DFT results

[HSE06 hybrid DFT] MgGaAlSe2TeS (space group P1): calculated smallest valence-to-conduction band gap at the same k-point = 2.861 eV
[r2SCAN meta-GGA] Zn2SeO (space group P-4m2, #115): calculated smallest valence-to-conduction band gap at the same k-point = 0.965 eV
[evGW0@r2SCAN] Ga5As2Sb3 (space group I-4m2): calculated smallest valence-to-conduction band gap at the same k-point = 0.978 eV
[HSE12s] La2CI2 (space group P-3m1, #164): calculated smallest valence-to-conduction band gap at the same k-point = 0.871 eV